Computed values

- CH₃C(CH₂)NC(CH₃)NC(CH₂)CH₂* ⟶ CH₂C(CH₂)NC(CH₃)NC(CH₂)CH₂* + H* at the Ni-terminated (100) facet of δ-phase Ni₂Si (lattice constants b < a < c): harmonic transition-state theory on r²SCAN+rVV10//rev-vdW-DF2 (remark: the same calculation in rev-vdW-DF2 missed its lab check on barriers) log10 of the forward rate constant in s⁻¹ (200 °C) 6.1, log10 of the forward rate constant in s⁻¹ (300 °C) 7.2, log10 of the forward rate constant in s⁻¹ (400 °C) 8.0, log10 of the backward rate constant in s⁻¹ (300 °C, per site at unit coverages) 8.7
- the reaction CH3C(CH)CH* → CH3CCH* + CH* on Si-terminated Mo3Si(110): harmonic transition-state theory on rev-vdW-DF2 (remark: this method missed its lab check on barriers) log10 of the forward rate constant in s⁻¹ (200 °C) 1.6, log10 of the forward rate constant in s⁻¹ (300 °C) 3.5, log10 of the forward rate constant in s⁻¹ (400 °C) 4.8, log10 of the backward rate constant in s⁻¹ (300 °C, per site at unit coverages) 9.1
- decomposition of the PH adsorbate to H and P adatoms on iridium (111): harmonic transition-state theory on r²SCAN+rVV10//rev-vdW-DF2 (remark: the same calculation in rev-vdW-DF2 missed its lab check on barriers; the saddle is mainly another motion than the bond's breaking) log10 of the forward rate constant in s⁻¹ (200 °C) 8.4, log10 of the forward rate constant in s⁻¹ (300 °C) 9.3, log10 of the forward rate constant in s⁻¹ (400 °C) 9.9, log10 of the backward rate constant in s⁻¹ (300 °C, per site at unit coverages) 3.9
- dissociation of adsorbed CH₃C(N)CHO into adsorbed CH₃C(CH)N and O on Cu(111): harmonic transition-state theory on rev-vdW-DF2 (remark: this method missed its lab check on barriers) log10 of the forward rate constant in s⁻¹ (200 °C) -8.5, log10 of the forward rate constant in s⁻¹ (300 °C) -4.8, log10 of the forward rate constant in s⁻¹ (400 °C) -2.2, log10 of the backward rate constant in s⁻¹ (300 °C, per site at unit coverages) 3.9
- the reaction cyclo[CCCCHCHCH]* → CCHCHCHCC* on Rh(211): harmonic transition-state theory on rev-vdW-DF2 (remark: this method missed its lab check on barriers; the barrier may be too low, as DFT didn't follow the whole path) log10 of the forward rate constant in s⁻¹ (200 °C) 7.7, log10 of the forward rate constant in s⁻¹ (300 °C) 8.6, log10 of the forward rate constant in s⁻¹ (400 °C) 9.2, log10 of the backward rate constant in s⁻¹ (300 °C) 3.2
- ScI₃ + H → ScI₂ + HI reaction with all species adsorbed on Al/Sc-terminated Al₃Sc(111): harmonic transition-state theory on rev-vdW-DF2 (remark: this method missed its lab check on barriers; no saddle, and the path may rise further) log10 of the forward rate constant in s⁻¹ (200 °C, per site at unit coverages) -12.3, log10 of the forward rate constant in s⁻¹ (300 °C, per site at unit coverages) -7.6, log10 of the forward rate constant in s⁻¹ (400 °C, per site at unit coverages) -4.3
- the reaction CH3CHCH2* → CH3CHCH* + H* on Mo(111): harmonic transition-state theory on r²SCAN+rVV10//rev-vdW-DF2 (remark: the same calculation in rev-vdW-DF2 missed its lab check on barriers) log10 of the forward rate constant in s⁻¹ (200 °C) 7.2, log10 of the forward rate constant in s⁻¹ (300 °C) 8.3, log10 of the forward rate constant in s⁻¹ (400 °C) 9.0, log10 of the backward rate constant in s⁻¹ (300 °C, per site at unit coverages) 5.4, log10 of the reaction probability per collision from the gas (300 °C) 0.0
- SiH₂F_ad → SiH₂_ad + F_ad on PtSi (011) (Si-terminated, axes b < a < c): harmonic transition-state theory on r²SCAN+rVV10//rev-vdW-DF2 (remark: the same calculation in rev-vdW-DF2 missed its lab check on barriers) log10 of the forward rate constant in s⁻¹ (200 °C) 5.5, log10 of the forward rate constant in s⁻¹ (300 °C) 6.6, log10 of the forward rate constant in s⁻¹ (400 °C) 7.4, log10 of the backward rate constant in s⁻¹ (300 °C, per site at unit coverages) 2.9